First-principles data

MS-B86bl run on Al₂CoRh (Fm3̄m) finished: electronic DOS in a window of about ±0.2 eV centered on the Fermi energy = 0.336 states/eV per atom, avg. Fermi velocity vF = 3.876 10⁵ m/s
PBEsol run on FeAl6Ge2 (P-62m) finished: electronic DOS in a window of about ±0.2 eV centered on the Fermi energy = 0.288 states/eV per atom, arithmetic mean of the Voigt and Reuss shear moduli = 52.83 GPa, E_VRH = 133.4 GPa, c11 = 175.5 GPa, c12 = 66.80 GPa, c13 = 52.74 GPa
N12 run on HfPd4Zn5 (P4/mmm), (101) surface, 12.1 Å film finished: electronic DOS in a window of about ±0.2 eV centered on the Fermi energy = 0.441 states/eV per atom
HISS run on Sn₂Rh₂Sr (I4/mmm) finished: electronic DOS in a window of about ±0.2 eV centered on the Fermi energy = 0.248 states/eV per atom
r2SCAN+rVV10 run on Ga₆NiLa₂ (Fm3̄m), (111) surface plane, 5.1 Å thick finished: electronic DOS in a window of about ±0.2 eV centered on the Fermi energy = 0.662 states/eV per atom
HSE06 run on InZnNi₄Hf₂ (P3̄m1), (101̄0) surface plane, 7.2 Å thick finished: electronic DOS in a window of about ±0.2 eV centered on the Fermi energy = 0.352 states/eV per atom
vdW-DF3-opt2 run on Sn₄Au₃ (C2/m), (100) surface plane, 11.3 Å thick finished: electronic DOS in a window of about ±0.2 eV centered on the Fermi energy = 0.397 states/eV per atom
r2SCAN+rVV10 run on TaNiSi (R-3m) finished: electronic DOS in a window of about ±0.2 eV centered on the Fermi energy = 0.513 states/eV per atom
PBEsol run on Ni₂SrSi (Pmmn), (100) surface plane, 7.9 Å thick (remark: doubtful) finished: electronic DOS in a window of about ±0.2 eV centered on the Fermi energy = 0.523 states/eV per atom
rVV10 run on Ni₂Co (P3̄m1) finished: electronic DOS in a window of about ±0.2 eV centered on the Fermi energy = 1.184 states/eV per atom, avg. Fermi velocity vF = 3.082 10⁵ m/s, electron spin polarization in an energy window around EF = -73.35 %, maximum local spin moment = 1.648 μB
r2SCAN run on In₄AuSb (R3̄m), (112̄0) surface plane, 4.6 Å thick (remark: doubtful) finished: electronic DOS in a window of about ±0.2 eV centered on the Fermi energy = 0.395 states/eV per atom
r2SCAN run on MoTa (C2/m), (100) surface plane, 11.9 Å thick (remark: doubtful) finished: electronic DOS in a window of about ±0.2 eV centered on the Fermi energy = 0.698 states/eV per atom
PBEsol run on BaAuO2 (R-3m), (11-20) surface, 4.2 Å film finished: electronic DOS in a window of about ±0.2 eV centered on the Fermi energy = 1.640 states/eV per atom
optB86b-vdW run on Al₂CuCoRu₂ (P4/mmm) finished: electronic DOS in a window of about ±0.2 eV centered on the Fermi energy = 1.082 states/eV per atom
PBEsol run on MgZnGa (C2/m), (100) surface, 11.3 Å film finished: electronic DOS in a window of about ±0.2 eV centered on the Fermi energy = 0.334 states/eV per atom
HSE03 run on Ru₅Hf₄Y (P4/mmm), (110) surface plane, 6.9 Å thick finished: electronic DOS in a window of about ±0.2 eV centered on the Fermi energy = 0.669 states/eV per atom